the transition state in the aqueous oxidation of the Si-Ge bond of SiH(GeH3)2-GeH3 (a cluster model of SiGe) by H2O2 with HCl, 3 further explicit waters, etchant at 1 mol/L, its parts already together, one-step oxidation; at this point: Si-O forms, Ge-O forms, Si-Ge breaks, O-O breaks and 2 H transfers; ωB97M-V/SMD//B3LYP-D4; Wiberg bond order (WBO) of the silicon–germanium bond to the leaving group: 0.83; intrinsic atomic orbital (IAO) charge on the Si center: 0.42 e; IAO charge on the leaving Ge: 0.21 e; WBI of the forming Si–O bond: 0.35